Calculated properties

## RhSbSe4, I substituting for Se (next to 1 Rh and 2 Sb) in a sheet, 1 in 24
WC results
WF: 4.85 eV

## TiV2, (10-10) film, about 13 Å thick, with Nb for the outermost V
PBEsol results
WF: 3.97 eV

## Ni3AgAl4 [#123], (110) slab, 6.1 Å film
PBEsol results
WF: 4.77 eV

## Ta2Al3, (100) surface slab, about 9 Å thick, with Cu for the outermost Al
HSE06 results
WF: 4.05 eV

## SrCa2Ga2 [#127], (100) slab, 12.3 Å film
v2-sregTM results
WF: 2.60 eV

## Ir3Zn7 [C2/m], (100) surface, 20.0 Å film
BEEF-vdW results
WF: 4.98 eV

## VW2CN2 [#187], (11-20) slab, 7.1 Å film
optB88-vdW results
WF: 4.51 eV

## β-niobium subcarbide, (11-20) slab, 10.8 Å film
HSE06 results
WF: 3.21 eV